crystal	symmetry	case	theory	calculated band gap [eV]
AuCu2Zn (110) surface	No. 25	10.8 Å thick film	HSE12s	0.00